Calculated properties

PBEsol run on Rb₃Zr₂I₇ (C2/c, No. 15) finished: net moment = 0.00 μB per atom
r2SCAN run on Cu₃AuP₄N₈ (P4̄, No. 81) finished: net moment = 0.00 μB per atom
r2SCAN run on YNi2Cu3 (P6/mmm) finished: net moment = 0.00 μB per atom
r2SCAN run on La3Nd2Ge3 (P63/mcm) (remark: 4f moments left out) finished: net moment = 0.32 μB per atom
r2SCAN run on Co₅Ge (P4/mmm, No. 123) finished: net moment = 1.42 μB per atom
r2SCAN run on Cd7(BO3)4 (P21/c) finished: net moment = 0.00 μB per atom
r2SCAN run on YThFeCo₃Al₂ (Pmma, No. 51) (remark: the magnetic order is undecided) finished: net moment = 0.88 μB per atom
r2SCAN run on K₃NaLa₄O₈ (Pmm2, No. 25) finished: net moment = 0.00 μB per atom
r2SCAN run on Ta₄Os₄Ir₄Zn₃Al (P4̄3m, No. 215) finished: net moment = 0.00 μB per atom
HSE06 run on Y₅Bi₂InS₁₂ (C2/c, No. 15) finished: net moment = 0.00 μB per atom
r2SCAN run on Th3ScAl8 (P6/mmm) finished: net moment = 0.00 μB per atom
LDA run on HgSc₂Hf₂N₃ (P6₃/mmc, No. 194) finished: net moment = 0.00 μB per atom
r2SCAN run on Pt2ZnGa (I4/mmm) finished: net moment = 0.00 μB per atom
PBEsol run on BiPtSe (P2₁3, No. 198) finished: net moment = 0.00 μB per atom
r²SCAN+U run on Ca2NiV2O9 (P-1) (remark: the magnetic order is undecided) finished: net moment = 0.07 μB per atom
r2SCAN run on Ti₂ReNi₂Ga (P3̄m1, No. 164) finished: net moment = 0.00 μB per atom
r2SCAN run on Fe3PdAl4 (P4/mmm) finished: net moment = 0.00 μB per atom
HSE06 run on SmInS₂ (R3̄m, No. 166) (remark: 4f moments left out) finished: net moment = 0.00 μB per atom
r2SCAN run on TaMo₄ (I4/m, No. 87) finished: net moment = 0.00 μB per atom
r2SCAN run on HfTi₂Ga (P3̄m1, No. 164) finished: net moment = 0.00 μB per atom
r2SCAN run on MgSc₂SiO₆ (P2₁/c, No. 14) finished: net moment = 0.00 μB per atom
r2SCAN run on Hf₃Os₂Hg₂ (I4/mmm, No. 139) finished: net moment = 0.00 μB per atom
r²SCANh run on Ba₄As₂Te (I4̄2d, No. 122) finished: net moment = 0.00 μB per atom
r²SCAN+U run on Ba2NiNbO6 (R3m) (remark: the magnetic order is undecided) finished: net moment = 0.10 μB per atom
r2SCAN run on Pd₆PtAu₂Hg₉ (Cmmm, No. 65) finished: net moment = 0.00 μB per atom
BEEF-vdW run on Na4CaPd15 (P4/mmm) finished: net moment = 0.00 μB per atom
r²SCAN+rVV10 run on Cs₂B₄C₅N₃ (R3̄m, No. 166) finished: net moment = 0.00 μB per atom
r²SCAN+rVV10 run on Cs₃RbTe (Pm3̄m, No. 221) finished: net moment = 0.00 μB per atom
r²SCAN+rVV10 run on InSnF₇ (P2₁, No. 4) finished: net moment = 0.00 μB per atom
r2SCAN run on KTi9Ta3C8O6 (P31m) finished: net moment = 0.00 μB per atom
r2SCAN run on Cu₂₇Pb₂Sn₂₄Sb₄ (R3̄m, No. 166) finished: net moment = 0.00 μB per atom
HSE06 run on MgZn₃O₄ (Pmn2₁, No. 31) finished: net moment = 0.00 μB per atom